DFT results

Within DFT-HSE06, F_O-Vac_O in monoclinic ZrO2 (charge 0, spin 1/2, on the O site with 4 Zr at a mean 2.21 Å and the O site with 3 Zr at a mean 2.09 Å, about C1 symmetry, nucleus: Zr with 6 O at 2.06 to 2.26 Å, 3.34 Å from the atom with the most spin) (remark: hardly checked against measurements for such a metal; the orbital term is left out, and may be large; the isotropic part lacks core polarization) is found to have an axial ⁹¹Zr hyperfine coupling b (A∥ = a + 2b) of -4.58 MHz.

A Ti_Hf center in HfZrO4 in Pc, no. 7 (polar orthorhombic phase, Hf and Zr in alternate (001) planes, charge -2, spin 1, about C1 symmetry, nucleus: Zr with 7 O at 2.05 to 2.34 Å, 3.38 Å from the atom with the most spin) was studied in PBEsol on HSE06 geometries (remark: hardly checked against measurements for such a metal; the isotropic part lacks core polarization), where its axial ⁹¹Zr hyperfine coupling b (A∥ = a + 2b) equals -0.56 MHz.